Calculated properties

BeHgPb2S4 (space group P-42m) by DFT-r2SCAN (remark: doubtful: the cell and its end members may not have kept one structure) -> ΔE_mix vs. P-43m BeHg3S4 and P-43m BePb3S4 12.73 meV atom⁻¹